{"formula": "Ga3Al2N5", "sg": "I-4m2", "case": "at 4 GPa", "xc": "DFT (r2SCAN)", "lattice constant a [Å]": 3.130, "lattice constant c [Å]": 22.07, "density [g/cm³]": 5.119, "mean distance to the nearest neighbour [Å]": 1.908, "shortest distance from Ga to its first shell of neighbours [Å]": 1.932, "longest distance from Ga to its first shell of neighbours [Å]": 1.939}